## TaWMo2S8 (space group P3m1), on the lattice of TaWMo2Se8
rev-vdW-DF2 results
remark: doubtful
DOS near EF (about ±0.4 eV): 0.190 states/eV per atom

## LuSi (space group Cmcm)
PET-OMat-S (machine-learned potential) results
remark: without LO-TO splitting
top zone-centre optical mode: 348 cm-1

## Cd2Bi2O7 (space group C2/m)
GGA-PBE results
remark: doubtful
DOS near EF (about ±0.4 eV): 0.086 states/eV per atom

## PtPdSi (space group P3m1)
GGA-PBE results
mass density: 11.73 g/cm^3
average nearest-neighbor distance: 2.447 Å
unit-cell parameter a: 3.977 Å
lattice parameter c: 6.816 Å
average Pd-site bond length (first coordination sphere): 2.836 Å

## NaKNb2O6 (space group R3)
mBJ results
remark: doubtful
harmonic average of the effective mass of holes over crystal directions: 1.909 m₀

## ScInN2 (space group P4/mmm)
LDA results
stiffness matrix element C33: 339.4 GPa
stiffness matrix element C44: 134.6 GPa

## Na4LiF5 (space group I4/mmm), +2% biaxial strain in the (001) plane
PET-MAD-S 1.6 (machine-learned potential) results
volume: 11.9 Å^3/atom

## SnCSi6 (space group P-42m), -1.5% biaxial strain in the (001) plane
GGA-PBE results
E_strained − E_unstrained: 4.479 meV/atom
average of the two in-plane principal stresses (tension taken as positive): -2.483 GPa